First-principles data

[ωB97X-D3(BJ)] gas-phase reaction CoCp(CO) + HOSiH2OSiH2OH → CoH(OSiH2OSiH2OH)Cp(CO), second reactant: a molecular model of a pair of neighbouring silanols; surface modeled: silica: net atomic charge of Co in the product from Hirshfeld population analysis = 0.13 e